- YGaAl2N4 (C2/m), -0.5% uniaxial strain along [100]: PET-MAD-S 1.6 (machine-learned potential) mean atomic volume 10.1 Å3/atom
- SiGe (P21/m): r2SCAN computed bandgap energy 0.71 eV; vs measured: Si0.5Ge0.5 (alloy, amorphous): optical gap = 1.45 eV (film, hydrogenated a-Si,Ge:H, about 50 at.% Ge, glow discharge, Tauc plot)
- SiO2 (C2/c), -2.25% biaxial strain in the (001) plane, other dimensions held: PBE+D3 electron effective mass 0.52 m_0; vs measured: SiO2 (amorphous): electron mass = 0.5 m_e (film, tunnelling effective mass, thermally grown thin oxide, Fowler-Nordheim tunnelling)
- InGa5P6 (Cm), +1.5% biaxial strain in the (001) plane: PBE+rVV10L computed direct band gap 0.930 eV
- NiGeC (F-43m): PBEsol D_calc 6.869 g/cm3, average distance from each atom to its closest neighbor 2.241 Å, a-axis lattice constant 5.175 Å, mean distance d_avg of the 4 nearest atoms from the Ge site 2.241 Å
- NaCl-type BaTe: rSCAN bulk modulus B_0 30 GPa; vs measured: bulk modulus = 34.1 GPa (298 K, isothermal)
- MoMn (Pm-3m): PBE mean atomic volume 13.3 Å3/atom
- TiSiC2 (P3m1): PBEsol second-order elastic constant C13 115.3 GPa, second-order elastic constant C33 331.6 GPa, second-order elastic constant C44 43.02 GPa, Voigt-Reuss-Hill Poisson ratio ν_VRH 0.325, longitudinal wave speed c_L in a polycrystal 9.009 km/s, S-wave velocity of the polycrystalline material 4.587 km/s
- Al4AsSb3 (R3m): PBEsol electron effective mass 0.10 m_0
- CoGe2 (Cmce), +0.5% uniaxial strain along [010]: PBEsol density of electronic states g(E) within roughly 0.4 eV on either side of the Fermi level 0.409 states/eV per atom, strain energy E_s 0.197 meV atom⁻¹, uniaxial tensile stress (negative in compression) 1.026 GPa
- alpha-WO3 (P4/nmm), +2.25% uniaxial strain along [001]: PET-OMat-S (machine-learned potential) (remark: doubtful) strain energy E_s 4.592 meV atom⁻¹, uniaxial tensile stress (negative in compression) 4.060 GPa
- Ni5Zn2Al3 (P4/mmm): PBEsol density of electronic states g(E) within roughly 0.2 eV on either side of the Fermi level 0.511 states/eV per atom